Computed values

Crystal  Symmetry  Case  Method  Remark  Result
SrH2PbO2Br2  Cm  -  HSE03  -  mh* (harmonic average over directions) 1.410 m_e; Hill-averaged shear modulus GH 10.82 GPa; Young's modulus (Voigt–Reuss–Hill average) 28.48 GPa; Hill-averaged Poisson ratio 0.316; polycrystalline longitudinal elastic wave velocity vl 2.814 km s⁻¹; aggregate shear-wave velocity VS 1.460 km s⁻¹
SrMg2N2  P-3m1  -  r2SCAN  -  average κL at 300 K 11.80 W/m-K; lattice contribution to the thermal conductivity normal to the c axis at 300 K 13.27 W/m-K; c-axis lattice thermal conductivity at 300 K 8.854 W/m-K; isotopically pure lattice thermal conductivity κ_pure at 300 K, averaged over x, y and z 12.00 W/m-K
barium zirconium sulfide (BaZrS₃)  No. 65  -  PET-OMat-S (machine-learned potential)  -  mean atomic volume 25.9 Å^3/atom
calcium vanadium zinc fluoride (CaVZnF₆)  No. 149  -  HSE06  without LO-TO splitting  maximum zone-center phonon frequency (no LO-TO splitting) 443 cm^-1
Eu₂CuZn intermetallic  No. 160  -  rVV10  -  stiffness matrix element C13 16.77 GPa; stiffness matrix element C33 24.10 GPa; stiffness matrix element C44 10.52 GPa; max. atomic spin moment ms 6.909 μB; Hill-averaged Poisson ratio 0.331; polycrystalline longitudinal elastic wave velocity vl 2.436 km s⁻¹
TlInCd2F4Cl2  I4mm  at 1 GPa  r²SCAN+SOC  -  mean atomic volume 20.6 Å^3/atom
sodium lithium rhodium hydride (Na₂LiRhH₆)  No. 164  -  PBEsol  -  θD^el 356.6 K
CsCl-type AuMg  -  (001)-plane biaxial strain: +0.75%  HSE12+SOC  -  electronic DOS in a window of about ±0.2 eV centered on the Fermi energy 0.240 states/eV per atom; ⟨vF⟩ 15.40 10⁵ m/s